Calculations on LaCoH5 (Immm) (at 8 GPa) with HSE06 hybrid DFT yield a calculated band gap of 0.00 eV.

With HSE06 hybrid DFT, we obtain for LaZr (Pm3̄m) (fixed LaIn cell) a calculated band gap of 0.00 eV.

With r2SCAN meta-GGA, we obtain for O₄TiV (I4₁md) (remark: doubtful: the cell's symmetry or starting geometry may have kept it from a lower structure) a calculated band gap of 0.00 eV.

Calculations on NiTa₇ (I4/mmm) (external pressure of 3 GPa) with DFT (PBEsol) yield a calculated band gap of 0.00 eV.

Calculations on Ba₃O₃S₄V₂ (P6₃) with HSE06 hybrid DFT (remark: doubtful) yield a calculated band gap of 0.93 eV.

With rMS-RPBEl, we obtain for CdCu₂S₂Se₂Sn (Pc) (remark: doubtful: the gap is so narrow that the bands may be crossed or inverted) a calculated band gap of 0.04 eV.

Calculations on Mg2CdCl6 (C2/m) with HSE06+D3 yield a calculated band gap of 5.66 eV.

Calculations on IrCu4Al5 (P4/mmm) with DFT-LDA yield a calculated band gap of 0.00 eV.

Calculations on Sc2MnZrO6 (R3) (on the lattice of Sc2MnTiO6) with BEEF-vdW yield a calculated band gap of 1.73 eV.

Calculations on Cs₂PbTe₂ (Ibam) ((001) plane strained biaxially by -1.2%) with GW (G₀W₀@r²SCAN) yield a calculated band gap of 2.61 eV.

Calculations on SiTe (C2) (+1% uniaxial strain along [100]) with r²SCAN+D4 yield a calculated band gap of 0.32 eV. When unstrained SiTe (amorphous) is measured, the optical gap is 1.24 eV (mobility edge to mobility edge transition, pump-probe reflectivity).

With PBEsol+DMFT, we obtain for Hf2V3N5 (P-6m2) (on the lattice of Nb2V3N5) a calculated band gap of 0.00 eV.